Computed values

underdense amorphous InGaZnO4 of density 4.75 g/cm³, mean spectrum of 8 random O atoms, undefected host, quenched structure no. 6, broadening width 1 eV, energies corrected to reproduce the experimental peak in ZnO by r2SCAN with half a core hole (remark: such values missed their lab check; a learned potential made the glass) → onset of the O K-edge absorption (where the cross-section reaches 0.25 Mb) 531.49 eV, centroid of the O K-edge absorption (over 528 to 548 eV) 538.71 eV, peak energy of the O K-edge absorption (1st of 2 peaks) 533.9 eV, peak energy of the O K-edge absorption (2nd of 2 peaks) 538.8 eV